Crystal  Space group  Case  Functional  Remark  Result
PdPtSi2  Pmn2_1  +3.38% shear deformation between [001] and [100]  CHGNet 0.3.0 (machine-learned potential)  -  energy relative to the unstrained cell -1.869 meV/atom; shear stress -0.182 GPa
macedonite (O3PbTi)  -  (001)-plane biaxial strain: -1.2%  GGA-PBE  doubtful: it relaxed to a cell whose proportions differ from the given one's by over 8%  energy relative to the unstrained cell 2.114 meV/atom; mean in-plane stress, positive in tension -2.019 GPa
Ba3O9Ti2Zr  Cmm2  +1.6% (100) biaxial strain, out-of-plane dimension fixed  PET-OMat-S (machine-learned potential)  -  energy relative to the unstrained cell 6.395 meV/atom; mean in-plane stress, positive in tension 4.294 GPa
PdNiSi2  P21/m  -1% biaxial strain in the (001) plane  PET-OMAD-S (machine-learned potential)  -  energy relative to the unstrained cell 1.812 meV/atom; mean in-plane stress, positive in tension -2.189 GPa
ordered Ba0.5Sr0.5TiO3  P4mm  (001)-plane biaxial strain: +1.5%  GGA-PBEsol  -  energy relative to the unstrained cell 5.373 meV/atom; mean in-plane stress, positive in tension 4.741 GPa
H  Cmmm  +1.5% shear strain between [010] and [100]  LDA  doubtful: this method may have relaxed the cell to another structure than the given one  energy relative to the unstrained cell 2.816 meV/atom; shear stress 0.739 GPa
In2ScGaO6  R3  -2.4% uniaxial strain along [11-20], other dimensions held  GGA-PBE  doubtful  energy relative to the unstrained cell 6.809 meV/atom
ordered In0.5Ga0.5Se  -  two-dimensional (2D) nanosheet, +2% in-plane biaxial strain  GGA-PBEsol  -  energy relative to the unstrained cell 6.021 meV/atom; mean in-plane stress, positive in tension 1.491 N/m
ordered W0.5Mo0.5N  P-3m1  (10-10)-plane biaxial strain: +2.4%  MACE-MPA-0 (machine-learned potential)  -  energy relative to the unstrained cell 28.32 meV/atom; mean in-plane stress, positive in tension 18.20 GPa
Cd2STe2Zn  Imm2  +2% (001) biaxial strain, out-of-plane dimension fixed  PBE+D3  -  energy relative to the unstrained cell 7.422 meV/atom; mean in-plane stress, positive in tension 1.938 GPa
ZrTi3O8  C222  +3% uniaxial strain along [001]  GGA-PBEsol  -  energy relative to the unstrained cell 4.966 meV/atom; uniaxial stress, positive in tension 4.564 GPa
O3PbSe  P2_1/m  (001)-plane biaxial strain: -1.6%  rVV10  -  energy relative to the unstrained cell 3.594 meV/atom; mean in-plane stress, positive in tension -2.270 GPa
PtS4Zr  P2/m  +3% [010] uniaxial strain, lateral dimensions fixed  HSE03  doubtful: it includes the strain energy of another functional's geometry  energy relative to the unstrained cell -0.511 meV/atom
SiGe  P-3m1  +4.5% biaxial strain in the (0001) plane, other dimensions held  LAK  -  energy relative to the unstrained cell 54.55 meV/atom; mean in-plane stress, positive in tension 7.917 GPa
ordered Sn0.5Si0.25Ge0.25O2  Pmmm  +0.5% uniaxial strain parallel to [100]  rigid-ion Morse (force field)  -  energy relative to the unstrained cell 0.295 meV/atom; uniaxial stress, positive in tension 1.815 GPa
IrCo2Pt  C2/m  +2% biaxial strain in the (001) plane, other dimensions held  GGA-PBEsol  doubtful  energy relative to the unstrained cell 17.53 meV/atom
ordered AlP0.75Sb0.25  Cm  +2.4% shear deformation between [010] and [001]  GFN1-xTB (tight binding)  -  energy relative to the unstrained cell 1.379 meV/atom; shear stress 0.842 GPa
Sb2SnTe4  R-3m  +1.6% (0001) biaxial strain, out-of-plane dimension fixed  rev-vdW-DF2  -  energy relative to the unstrained cell 4.676 meV/atom; mean in-plane stress, positive in tension 1.395 GPa
Co2IrTi  P4/mmm  (110)-plane biaxial strain: -1%  MACE-MPA-0 (machine-learned potential)  -  energy relative to the unstrained cell 3.005 meV/atom; mean in-plane stress, positive in tension -3.827 GPa
Mo2W  Fmmm  (001)-plane biaxial strain: -0.75%  EAM (force field)  -  energy relative to the unstrained cell 2.768 meV/atom; mean in-plane stress, positive in tension -3.805 GPa
tetradymite-type Bi2Se2Te  -  +0.8% uniaxial strain parallel to [11-20]  PET-MAD-S 1.6+D3(BJ) (machine-learned potential)  -  energy relative to the unstrained cell 0.318 meV/atom; uniaxial stress, positive in tension 0.404 GPa
CdMgO6Zn4  Cm  +1.8% shear deformation between [001] and [010]  MACE-MPA-0 (machine-learned potential)  -  energy relative to the unstrained cell 0.414 meV/atom; shear stress 0.565 GPa
ordered InGa0.5Al0.5O3  R3  +2.4% (0001) biaxial strain, out-of-plane dimension fixed  SevenNet-0 (machine-learned potential)  -  energy relative to the unstrained cell 16.76 meV/atom; mean in-plane stress, positive in tension 9.473 GPa
BaHgO2  R-3m  +0.8% uniaxial strain parallel to [1-100]  LDA  -  energy relative to the unstrained cell 0.162 meV/atom; uniaxial stress, positive in tension 0.305 GPa